hexagonal ordered W₀.₅Mo₀.₅Se₂ in P6̄m2; PBE+D3(BJ); mean electronic relative permittivity 13.73; long-wavelength refractive index (mean over directions) 3.705
triclinic In₃Mg₃SiGe in P1, superlattice with 2/2 periodicity; DFT (PBE); formation energy 0.0 eV per atom
Co3Ni3N2 in P321, 1 + 1 superlattice; MACE-MPA-0 (machine-learned potential); elastic Debye temperature 441.8 K
tetragonal PbAg in P4/nmm, superlattice with 2/2 periodicity; DFT (PBEsol); resistivity times mean free path, ρλ (mean over directions) 10.09 10⁻¹⁶ Ω m²; resistivity times mean free path, ρλ (in the basal plane) 9.400 10⁻¹⁶ Ω m²; resistivity times mean free path, ρλ (along c) 11.84 10⁻¹⁶ Ω m²; Poisson's ratio (Hill average) 0.395; longitudinal speed of sound in a polycrystal 2.616 km/s; transverse speed of sound in a polycrystal 1.092 km/s
CdSc2Se4, sheet, two layers, turned 180°, Se over Sc; DFT (PBE) (remark: doubtful); electron affinity 4.1 eV
ordered InSe₀.₅S₀.₅, isolated sheet, untwisted bilayer, S facing a hollow of the other layer; PBE+D3(BJ); lattice constant a 3.948 Å; mean distance to the nearest neighbour 2.596 Å; height between the outermost atoms 13.48 Å; spacing of the two layers' centres 8.200 Å
MoSSe, isolated sheet, bilayer, 180° twist, S above a hollow site; DFT-LDA; binding energy of the two layers 0.270 J/m²
trigonal Zn₂MgCdSe₄ in P3m1; PET-OMat-S+D3(BJ) (machine-learned potential); volume 25 Å³ per atom